D022 tantalum trialuminide was studied in revTPSS (remark: doubtful: it includes the strain energy of another functional's geometry), where its enthalpy of formation equals -0.32 eV atom⁻¹. Experiment gives it a formation enthalpy of -95.3 kJ/mol (298 K, Knudsen effusion mass spectrometry).
Within SevenNet-0 (machine-learned potential), hexagonal Co2AgTi (space group #187) is found to have an enthalpy of formation of 0.10 eV atom⁻¹.